DFT results

Compound, Space group, System, Functional, Remark, Result
orthorhombic ordered Mg0.25Zn0.5Hg0.25Se, Pmm2, -, DFT-PBE, -, unit cell dimension a 4.177 Å; b 8.320 Å; lattice parameter c 5.992 Å
MoNi4, I4/m, "(110) surface, 8.1 Å film", DFT-PBEsol, doubtful: it includes the strain energy of another functional's geometry, surface energy 2.9 J/m^2
α-germanium selenide, -, "2D slab, 1L nanosheet", DFT (LDA), doubtful: it includes the strain energy of another functional's geometry, heat of formation -0.1 eV per atom
monoclinic ordered Sc0.6Ga0.4N, C2/m, -, DFT-PBEsol, -, polycrystalline shear wave velocity 4.863 km/s; elastic Debye temperature θ_D 731.9 K